MgAu(SeO3)2 (space group #12) by r²SCAN shifted to the HSE06 gap → theoretical absorption onset relative to the band gap 0.07 eV, absorption threshold for vertical transitions at α = 10 μm⁻¹ 2.34 eV, optical absorption coefficient for vertical transitions at a wavelength of 589 nm 0.00 per μm, η_max of an ideal 0.5 μm thick solar cell (direct transitions only) 8.3 %
V4W2C3As3 (space group #15) by r2SCAN → V 3d electron count per atom (filled states) 3.9, normalized first moment of the occupied V 3d projected density of states about E_F -2.98 eV, W 5d electron count per atom (filled states) 4.9, normalized first moment of the occupied W 5d projected density of states about E_F -4.32 eV, C 2p electron count per atom (filled states) 3.3, normalized first moment of the occupied C 2p projected density of states about E_F -5.25 eV
SrAg2Au (space group Cmcm) by r2SCAN → reflectance at a wavelength of 450 nm 65 %, reflectance at a wavelength of 550 nm 61 %, reflectance at a wavelength of 633 nm 64 %, reflectance at a wavelength of 650 nm 65 %
Sr2Pd4AlSn3 (space group #115) by r2SCAN → colour parameter L* 86, colour parameter a* -3, b* (CIELAB color) 16, colour coordinate C* (CIELAB) 16
SiH2Br6 (space group #15) by r²SCAN+rVV10 shifted to the HSE06 gap → refractive index at 589 nm normal to the bc plane 1.75, n (E ∥ b, λ = 589 nm) 1.81, refractive index for 589 nm light polarised parallel to the c-axis 1.83
PbEuTe2 (space group #123) by r²SCAN+U → mean Eu spin magnetic moment including the spin polarization it induces 6.98 Bohr magnetons
Ag4SiP8 (space group #88) by HSE06 → theoretical minimum direct band gap 1.93 eV, theoretical band gap with SOC 1.69 eV
RbCuNpSe3 (space group #63) by r²SCAN+rVV10 → hole effective mass along the a axis 1.8 m0, c-axis hole effective mass 2.2 m0, hole effective mass along the b axis 39 m0
MnCo2GaN (space group #123) by r2SCAN → average net Bader charge per Mn atom 0.85 e, average net Bader charge per Co atom 0.29 e, average net Bader charge per Ga atom 0.01 e, average net Bader charge per N atom -1.44 e
ThMgAsN (space group #166) by r²SCAN shifted to the HSE06 gap → long-wavelength refractive index 2.83, electronic contribution to the dielectric constant 8.02, index of refraction n for 589 nm light 3.11, double refraction at long wavelengths 0.181, 589 nm birefringence 0.309, absorption threshold for vertical transitions at α = 1 μm⁻¹ 2.19 eV
NbW5 (space group #65) by r2SCAN → optical absorption per unit volume of a small spherical particle in water between 400 and 700 nm 11 μm²/μm³, optical absorption per unit volume of a small spherical particle in water between 700 and 1350 nm 4.4 μm²/μm³
TiCoPdZn (space group #99) by r2SCAN → maximum ρλ over the transport axes 17.8 ×10⁻¹⁶ Ω m², spin polarization P of the electric current 19 %